Simulation summary

r²SCAN+rVV10 gives triclinic S2SeSiTl2 in #2 an average Bader volume of Tl of 30.4 Å³, an average Bader volume of Si of 6.4 Å³, an average Bader volume of Se of 34.1 Å³ and an average Bader volume of S of 29.4 Å³. r²SCAN+rVV10 shifted to the HSE06 gap gives orthorhombic CH3Cl3Sn in #62 a photon energy at which the direct absorption coefficient reaches 1 μm⁻¹ of 5.10 eV, a theoretical E_onset − E_g of 0.02 eV, a photon energy at which the direct absorption coefficient reaches 10 μm⁻¹ of 5.58 eV, an absorption coefficient at 589 nm from direct transitions of 0.00 per μm and a theoretical maximum power conversion efficiency of a 0.5 μm thick solar cell from direct absorption of 0.0 %. r²SCAN predicts that tetragonal AgCa6Ga2 in #136 has a 11 component of the elastic stiffness tensor in Voigt notation of 49.6 GPa, a 12 component of the elastic stiffness tensor in Voigt notation of 20.1 GPa, a 13 component of the elastic stiffness tensor in Voigt notation of 19.5 GPa, a 33 component of the elastic stiffness tensor in Voigt notation of 60.1 GPa, a 44 component of the elastic stiffness tensor in Voigt notation of 23.6 GPa and a 66 component of the elastic stiffness tensor in Voigt notation of 19.3 GPa. r²SCAN gives monoclinic Cr5GaS8 in #8 an effective electron mass in the b direction of 1.3 m_e, an electron effective mass m_e* at 6° from a of 8.5 m_e and an electron effective mass m_e* at 6° from the (001) normal of 23 m_e. r²SCAN predicts that tetragonal Sn2TbZn in #129 has a B_0 of 68 GPa. r²SCAN predicts that SrAm2(PO4)2 in R-3m has a saturation magnetisation μ_0M_s of 0.97 T. r²SCAN+rVV10 gives monoclinic Cs2Sc2Te6Zr in #12 an average Bader volume of Cs of 39.4 Å³, an average Bader volume of Sc of 11.9 Å³, an average Bader volume of Zr of 15.2 Å³ and an average Bader volume of Te of 45.9 Å³. r²SCAN gives orthorhombic Au5MnPd2 in #55 a plasma frequency of 5.06 eV, a Fermi velocity v_F (rms) of 7.84 ×10⁵ m/s, a product of resistivity and mean free path of 16.3 ×10⁻¹⁶ Ω m², a minimum plasma frequency of 4.79 eV, a ħω_p (max) of 5.22 eV and a figure of merit ρλ along the optimal transport axis of 14.9 ×10⁻¹⁶ Ω m².